Calculations on Tl₂ZrCl₄IBr [Cm] (+4.5% biaxial strain parallel to (001)) with PBEsol yield a strain energy Es of 8.165 meV atom⁻¹ and an average of the two in-plane principal stresses (tension taken as positive) of 0.829 GPa.
With r²SCAN+D3(BJ), we obtain for ScSbSe₃ [P2₁/m] (uniaxial [100] strain of +1%) a strain energy Es of 0.586 meV atom⁻¹ and a tension-positive uniaxial stress of 0.714 GPa.
With MACE-MPA-0 (machine-learned potential), we obtain for MgZn₃O₄ [P-43m] (-4.5% axial strain along [001] at fixed cross-section) a strain energy Es of 12.14 meV atom⁻¹ and a tension-positive uniaxial stress of -6.981 GPa.
Calculations on half-Heusler HfPtGe [F-43m] (+3.6% uniaxial strain along [001], other dimensions held) with PBEsol yield a strain energy Es of 15.94 meV atom⁻¹ and a tension-positive uniaxial stress of 7.411 GPa.
Calculations on InGaSSe [Cm] (-0.75% biaxial strain parallel to (001)) with MACE-MPA-0+D3(BJ) (machine-learned potential) yield a strain energy Es of 0.322 meV atom⁻¹ and an average of the two in-plane principal stresses (tension taken as positive) of -0.275 GPa.
Calculations on tripotassium phosphide [P6₃/mmc] (+1.2% biaxial strain parallel to (0001)) with PBEsol yield a strain energy Es of 1.104 meV atom⁻¹ and an average of the two in-plane principal stresses (tension taken as positive) of 0.447 GPa.
Calculations on AlB₄N₃P₂ [R3m] (-2% biaxial strain parallel to (0001)) with r²SCAN yield a strain energy Es of 13.33 meV atom⁻¹ and an average of the two in-plane principal stresses (tension taken as positive) of -11.87 GPa.
With non-SCC DFTB (tight binding), we obtain for silicon(IV) oxide [P2₁/c] (-1.5% biaxial strain parallel to (100)) a strain energy Es of 0.290 meV atom⁻¹.
With TPSS, we obtain for AlB₄N₅ [I-4m2] (-1.5% biaxial strain parallel to (001)) a strain energy Es of 7.238 meV atom⁻¹ and an average of the two in-plane principal stresses (tension taken as positive) of -11.25 GPa.
With rev-vdW-DF2, we obtain for PbBr₃ [C2/m] (under +2.25% shear between [100] and [010]) a strain energy Es of 0.722 meV atom⁻¹ and a shearing stress of 0.233 GPa.
With PET-OMAD-S+D3(BJ) (machine-learned potential), we obtain for 1T-hafnium(IV) sulfide [P-3m1] (under +4.5% shear between [1-100] and [11-20]) a strain energy Es of 7.336 meV atom⁻¹ and a shearing stress of 2.578 GPa.
Calculations on In₃AlP₄ [R3m] (under +2.25% shear between [11-20] and [0001]) with PBEsol yield a strain energy Es of 1.159 meV atom⁻¹ and a shearing stress of 0.685 GPa.
With PET-OMAD-S (machine-learned potential), we obtain for Si2CSn [Fmm2] (+1.5% biaxial strain in the (010) plane) a strain energy Es of 5.523 meV atom⁻¹ and an average of the two in-plane principal stresses (tension taken as positive) of 3.033 GPa.
With PBEsol, we obtain for GaAl₃N₄ [C2/m] (-3% biaxial strain parallel to (001)) a strain energy Es of 29.28 meV atom⁻¹ and an average of the two in-plane principal stresses (tension taken as positive) of -19.22 GPa.
With PBEsol, we obtain for MgCd₃S₄ [R3m] (-4.5% biaxial strain parallel to (10-10)) a strain energy Es of 24.54 meV atom⁻¹ and an average of the two in-plane principal stresses (tension taken as positive) of -3.558 GPa.
Calculations on zinc blende ZnS (+0.5% biaxial strain parallel to (111)) with PET-OMat-S (machine-learned potential) yield a strain energy Es of 0.455 meV atom⁻¹ and an average of the two in-plane principal stresses (tension taken as positive) of 0.721 GPa.